{"compound": "AgCu5P (silver copper phosphide)", "space_group": "P4/mmm", "system": "neutral copper vacancy (V(Cu)) (12-fold site), supercell of 28 atoms", "method": "r2SCAN meta-GGA", "mean outward shift of the defect site's first shell of neighbours [Å]": -0.001, "largest shift of a host atom [Å]": 0.077}